formula & space group & case & theory & remark & result \\
\hline
monoclinic Zn$_{2}$GeSiN$_{4}$ & P2$_{1}$ & C$_{\mathrm{N}}$ defect, 2a site at (0.44, 0.87, 0.39) & r2SCAN with HSE06 band edges & - & emission width at 300 K (electron capture at charge 0) 0.48 eV \\
γ-InSe & R3m & (0001) surface, ending in Se over In, from the bulk band edges & HSE06 & - & ionization potential 5.70 eV \\
orthorhombic barium bismuth indium sulfide Ba$_{2}$BiInS$_{5}$ & Cmc2$_{1}$ & K$_{\mathrm{Ba}}$ defect, 4a site, fractional coordinates 0, 0.13, 0.37, growth limit where the defect forms most readily & r2SCAN+rVV10 with HSE06 band edges & further charges may be stable & formation energy with Fermi level in mid gap 0.07 eV \\
2H delafossite CuAlO$_{2}$(21$\bar{3}$0) surface & - & CuO$_{2}$-terminated, with 2 Al beneath, from the bulk band edges & HSE06 & - & electron affinity 1.95 eV \\
Cr2P5O16 & P2/c & (001) surface, ending in O over O and P & r2SCAN & - & surface energy 0.81 J/m² \\
hexagonal thulium copper germanide TmCuGe(0001) surface & P6$_{3}$/mmc & CuGe-terminated, with Tm beneath & r2SCAN & - & work function 4.94 eV \\
tetragonal intermetallic BaMg$_{2}$Ag$_{4}$(100) surface & I4/mmm & terminated by 2 Ag, with BaMg$_{2}$ beneath & r2SCAN & - & surface energy 0.85 J/m² \\
tetragonal Ba$_{3}$ZnON$_{2}$ & P4/mmm & F$_{\mathrm{O}}$ defect & r2SCAN with HSE06 band edges & further charges may be stable & transition level above valence band (+1/0) 1.29 eV; transition level below conduction band (+1/0) 0.00 eV \\
θ-Al$_{2}$O$_{3}$ & - & vacancy-assisted diffusion of substitutional Mg on Al sites, 4- charge state & r2SCAN & this method missed its lab check & migration barrier (along [0 1 0]) 2.54 eV \\
orthorhombic intermetallic La$_{4}$PdAu$_{3}$(011) surface & Pmm2 & La-terminated, with La and Pd beneath & r2SCAN & - & work function 2.74 eV \\
tetragonal SrRh$_{2}$B$_{2}$N(101) surface & I4/mmm & terminated by a half-occupied layer of Sr, with Rh beneath & r2SCAN & - & surface energy 1.70 J/m² \\
α-quartz GeO$_{2}$ & - & Al$_{\mathrm{Ge}}$-Hf$_{\mathrm{Ge}}$ complex & r2SCAN & - & transition level above valence band (0/-1) 0.99 eV \\